DFT results

crystal & space group & case & theory & work function [eV] \\
\hline
C15b ZrNi₅ (100) & - & terminated by 2 Ni, with Zr beneath & DFT-r2SCAN & 4.6 \\
Mg₅Al₇O₁₆ (100) & P2/m & Mg₂Al₂O₄-terminated, with 2 O and MgAl beneath & DFT-r2SCAN & 5.6 \\
Bi₂Cu₂O₂TeSe (101) & P4mm & Te-terminated, with O beneath & DFT-r2SCAN & 4.4 \\
La5Si3O13 & P63/m & (10-10) surface, ending in 2 O over SiO & DFT-r2SCAN & 3.9 \\
DyFe₄Al₈ (110) & I4/mmm & terminated by 2 Fe, with 2 Al beneath & DFT-r2SCAN & 4.0 \\
ScAu2In & Fm-3m & (100) surface, ending in half a plane of Au over ScIn & DFT-r2SCAN & 4.4 \\
Ba₂Nd₂Cu₂Ti₂O₁₁ (112) & P4/mmm & Cu-terminated, with O (out of TiO₂), half a plane of Ba₂O₂, 2 O, TiO (out of TiO₂) and Nd₂O beneath & DFT-r2SCAN & 4.1 \\
Tm₂Mn₃Si₅ (100) & P4/mnc & Mn-terminated, with Tm beneath & DFT-r2SCAN & 4.0 \\
Ca5Pd2Au & I4/mcm & (001) surface, ending in 2 Ca over CaPd2 & DFT-r2SCAN & 2.9 \\
Sr₂ScIrO₆ (111̄) & C2/m & Sr₂O₂-terminated, with O beneath & DFT-r2SCAN & 2.9 \\
Ca₃Pt₇Al₂ (0001) & R3̄m & Ca-terminated, with 3 Pt beneath & DFT-r2SCAN & 2.3 \\
Zr₆Zn₅Ga (001) & Immm & Zr₂Zn₂-terminated, with Zr₂ZnGa beneath & DFT-r2SCAN & 4.1 \\
CrB-type SrGe (110) & - & Sr-terminated, with Ge beneath & DFT-r2SCAN & 2.1 \\
Sc2NiAl8 & P4/mmm & (001) surface, ending in 2 Al over ScAl & DFT-r2SCAN & 4.4 \\
CrP₂ (201̄) & C2/m & P-terminated, with P and Cr beneath & DFT-r2SCAN & 5.3 \\
ErPt₂Si₂ (101) & I4/mmm & Er-terminated, with Pt beneath & DFT-r2SCAN & 2.7 \\